Simulation summary

| Formula | Symmetry | System | Functional | Remark | Result |
|---|---|---|---|---|---|
| tetragonal rutile SnO2 | - | N(O)-Zn(Sn), charge +2, spin 1/2, about C1 symmetry, nucleus: Sn with 6 O at 2.02 to 2.14 Å, 3.18 Å from the atom with the most spin | HSE06 | - | net spin on the atom (in its Voronoi cell) 0.000 electrons; net s spin on the atom (in its PAW sphere) -0.001 electrons; net p spin on the atom (in its PAW sphere) -0.001 electrons; net f spin on the atom (in its PAW sphere) 0.001 electrons |
| zincblende GaP | - | Zn(Ga)-V(P), charge +1, spin 1/2, about C3v symmetry, nucleus: Ga with 3 P at 2.32 Å, with the most spin, mean of 3 alike | r²SCAN on HSE06 geometries | this charge is never the stable one | net spin on the atom (in its Voronoi cell) 0.205 electrons |
| monoclinic HfO2 | P21/c | Ca on Hf's site next to Nb on Hf's site, charge -2, spin 1/2, about C1 symmetry, nucleus: Hf with 7 O at 2.04 to 2.24 Å, 3.59 Å from the atom with the most spin | DD-PBE0 on HSE06 geometries | - | net spin on the atom (in its Voronoi cell) 0.001 electrons |
| cubic Y2O3 | Ia-3 | Hf(Y)-V(Y), charge -1, spin 1/2, on the Y site with 6 O at a mean 2.28 Å and the Y site with 6 O at a mean 2.28 Å, about C1 symmetry, nucleus: Hf with 6 O at 1.98 to 2.27 Å, part of the defect, 5.67 Å from the atom with the most spin | PBEsol on HSE06 geometries | this charge is never the stable one | net spin on the atom (in its Voronoi cell) 0.000 electrons |
| ZrHfO4 | Pc | Sr(Hf)-V(O), polar orthorhombic phase, Hf and Zr in alternate (001) planes, charge +1, spin 1/2, on the O site with 2 Hf and 1 Zr at a mean 2.11 Å, about C1 symmetry, nucleus: O with 1 Hf at 2.11 Å, 2 Zr at 2.17 to 2.18 Å and 1 Sr at 2.72 Å, 2.67 Å from the atom with the most spin | r²SCAN on HSE06 geometries | this charge is never the stable one | net spin on the atom (in its Voronoi cell) 0.023 electrons |
| hexagonal La2O3 | - | Al(La)-N(O), charge 0, spin 1/2, on the O site with 6 La at a mean 2.73 Å, about Cs symmetry, nucleus: La with 6 O at 2.38 to 2.75 Å and 1 N at 2.70 Å, 2.7 Å from the atom with the most spin, mean of 2 alike | DD-PBE0 on HSE06 geometries | this charge is never the stable one | net spin on the atom (in its Voronoi cell) -0.002 electrons |
| zincblende SiC | - | point defect Mn(Si), 3C polytype, charge +1, spin 1, about Td symmetry, nucleus: Si with 4 C at 1.88 to 1.89 Å, 5.34 Å from the atom with the most spin, mean of 12 alike | PBEsol on HSE06 geometries | may be spin-contaminated | net spin on the atom (in its Voronoi cell) 0.000 electrons |
| alpha-Ge | - | point defect Y(Ge), at the measured lattice, charge 0, spin 1/2, about C3v symmetry, nucleus: Ge with 3 Ge at 2.51 to 2.52 Å and 1 Y at 3.58 Å, with the most spin | DD-PBE0 on HSE06 geometries | this charge is never the stable one; probably depends on the cell's size; sensitive to the k-mesh | net spin on the atom (in its Voronoi cell) 0.139 electrons |
| β-Ga2O3 | C2/m | Fe(Ga)-Hf(Ga), charge +1, spin 5/2, on the Ga site with 6 O at a mean 2.00 Å and the Ga site with 6 O at a mean 2.00 Å, about C1 symmetry, nucleus: Hf with 6 O at 2.01 to 2.15 Å, part of the defect, 3.13 Å from the atom with the most spin | HSE06 | - | net spin on the atom (in its Voronoi cell) 0.001 electrons |
| c-Si | - | pair made of substitutional Au and a vanadium interstitial, charge -1, spin 3/2, about C3v symmetry, nucleus: V with 9 Si at 2.49 to 2.72 Å and 1 Au at 2.61 Å, part of the defect and with the most spin | PBEsol on HSE06 geometries | sensitive to the k-mesh | net spin on the atom (in its Voronoi cell) 1.556 electrons |
| wurtzite GaN | P63mc | Mn(Ga)-O(N), charge 0, spin 5/2, about Cs symmetry, nucleus: Mn with 3 N at 2.05 Å and 1 O at 2.16 Å, part of the defect and with the most spin | HSE06 | - | net spin on the atom (in its Voronoi cell) 4.587 electrons; net s spin on the atom (in its PAW sphere) 0.031 electrons; net p spin on the atom (in its PAW sphere) 0.066 electrons; net d spin on the atom (in its PAW sphere) 4.329 electrons |
| anatase TiO2 | I41/amd | Cr on Ti's site, charge +2, spin 1, about Cs symmetry, nucleus: Ti with 6 O at 1.86 to 2.02 Å, 3.0 Å from the atom with the most spin, mean of 2 alike | DD-PBE0 on HSE06 geometries | a lower, rearranged state exists; the ground state is unsure | net spin on the atom (in its Voronoi cell) 0.007 electrons |
| alpha-quartz SiO2 | P3221 | Hf on Si's site next to Sn on Si's site, charge +1, spin 1/2, about C1 symmetry, nucleus: Hf with 6 O at 1.89 to 2.76 Å, part of the defect, 2.28 Å from the atom with the most spin | HSE06 | - | net spin on the atom (in its Voronoi cell) -0.013 electrons; net s spin on the atom (in its PAW sphere) -0.001 electrons; net p spin on the atom (in its PAW sphere) -0.001 electrons; net d spin on the atom (in its PAW sphere) -0.013 electrons |
| HfSiO4 | I41/amd | Al on Si's site next to Al on Si's site, charge -1, spin 1/2, about Cs symmetry, nucleus: Hf with 8 O at 2.07 to 2.32 Å, 2.19 Å from the atom with the most spin | DD-PBE0 on HSE06 geometries | this charge is never the stable one | net spin on the atom (in its Voronoi cell) -0.011 electrons |
| zincblende GaAs | F-43m | Be(Ga)-O(As), charge -1, spin 1/2, about Cs symmetry, nucleus: Ga with 4 As at 2.45 to 2.46 Å, 4.05 Å from the atom with the most spin, mean of 2 alike | HSE06 | this charge is never the stable one | net spin on the atom (in its Voronoi cell) 0.026 electrons; net s spin on the atom (in its PAW sphere) 0.009 electrons; net p spin on the atom (in its PAW sphere) 0.011 electrons; net d spin on the atom (in its PAW sphere) 0.003 electrons |
| zinc-blende SiGe | F-43m | Se on Si's site, an ordered alloy, charge +1, spin 1/2, about Td symmetry, nucleus: Ge with 3 Si at 2.38 to 2.39 Å and 1 Se at 2.60 Å, with the most spin, mean of 4 alike | r²SCAN on HSE06 geometries | - | net spin on the atom (in its Voronoi cell) 0.127 electrons |